## PbInRh₃S₂ in R3̄m, no. 166
DFT (r2SCAN) results
per-atom electron population of the occupied Rh(4d) states: 8.2
EF-referenced center of mass of the occupied Rh 4d partial DOS: -2.79 eV
per-atom electron population of the occupied In(5s) states: 1.2
EF-referenced center of mass of the occupied In 5s partial DOS: -5.78 eV
per-atom electron population of the occupied In(5p) states: 1.8
per-atom electron population of the occupied Pb(6s) states: 1.6

## C₃H₁₉NNa₂O₁₂P₂ in P1̄, no. 2
r2SCAN+rVV10 results
per-atom electron population of the occupied N(2p) states: 3.9
N 2p-band center vs. VBM (occupied states): -7.20 eV
per-atom electron population of the occupied H(1s) states: 0.4
H 1s-band center vs. VBM (occupied states): -6.68 eV

## PbAg₂GeS₄ in Ama2, no. 40
DFT (r2SCAN) results
per-atom electron population of the occupied Ag(4d) states: 9.8
Ag 4d-band center vs. VBM (occupied states): -3.50 eV
per-atom electron population of the occupied Pb(6s) states: 2.0
Pb 6s-band center vs. VBM (occupied states): -7.55 eV
per-atom electron population of the occupied Pb(6p) states: 1.5
per-atom electron population of the occupied Ge(4s) states: 1.2

## ScAsS in Pnma, no. 62
DFT (r2SCAN) results
per-atom electron population of the occupied Sc(3d) states: 1.7
per-atom electron population of the occupied As(4s) states: 1.7
As 4s-band center vs. VBM (occupied states): -10.71 eV
per-atom electron population of the occupied As(4p) states: 3.4
As 4p-band center vs. VBM (occupied states): -3.29 eV
per-atom electron population of the occupied S(3p) states: 4.8

## Ni₃Co₂Fe₅ in C2/m, no. 12
DFT (r2SCAN) results
per-atom electron population of the occupied Fe(3d) states: 6.7
EF-referenced center of mass of the occupied Fe 3d partial DOS: -3.38 eV
per-atom electron population of the occupied Co(3d) states: 7.8
EF-referenced center of mass of the occupied Co 3d partial DOS: -2.82 eV
per-atom electron population of the occupied Ni(3d) states: 8.8
EF-referenced center of mass of the occupied Ni 3d partial DOS: -2.72 eV

## In₂La₅ in C2/c, no. 15
DFT (r2SCAN) results
per-atom electron population of the occupied La(5d) states: 2.2
EF-referenced center of mass of the occupied La 5d partial DOS: -1.05 eV
per-atom electron population of the occupied La(4f) states: 0.1
EF-referenced center of mass of the occupied La 4f partial DOS: -0.71 eV
per-atom electron population of the occupied In(5s) states: 1.2
EF-referenced center of mass of the occupied In 5s partial DOS: -5.25 eV

## Ba2(C3O3N3)(OCN) in P-1
DFT (r2SCAN) results
per-atom electron population of the occupied N(2p) states: 3.9
N 2p-band center vs. VBM (occupied states): -2.73 eV

## AuCe₂Si₃ in P6̄m2, no. 187
DFT (r2SCAN) results
per-atom electron population of the occupied Si(3p) states: 2.9
EF-referenced center of mass of the occupied Si 3p partial DOS: -3.06 eV